DFT results

According to r2SCAN, from the Fermi surface, Zn2GaAl3 (space group P-3m1) has an average unscreened plasma frequency of 10.05 eV.

At the r2SCAN+rVV10, from the Fermi surface level, InSn (space group P4/mmm) shows an average unscreened plasma frequency of 10.39 eV.

At the r2SCAN, from the Fermi surface level, Sc3TiN4 (space group Cmmm) shows an average unscreened plasma frequency of 4.76 eV.

According to r2SCAN, from the Fermi surface, LiAuGa2 (space group Fm-3m) has an average unscreened plasma frequency of 7.34 eV.